Calculated properties

* CaPd3P2 in C2/m, no. 12: DFT-r2SCAN average Bader charge of Ca 1.44 e, average Bader charge of Pd -0.20 e, average Bader charge of P -0.43 e
* C6H3Cl2OTl in C2, no. 5: r²SCAN+rVV10 average Bader charge of Tl 0.77 e, average Bader charge of H 0.07 e, average Bader charge of C 0.13 e, average Bader charge of O -1.25 e, average Bader charge of Cl -0.25 e
* NiIn3Sn in C2/m: DFT-r2SCAN average Bader charge of Ni -0.62 e, average Bader charge of In 0.19 e, average Bader charge of Sn 0.03 e
* CaLa2Mg in P4mm, no. 99: DFT-r2SCAN average Bader charge of Ca 1.08 e, average Bader charge of La -0.04 e, average Bader charge of Mg -1.00 e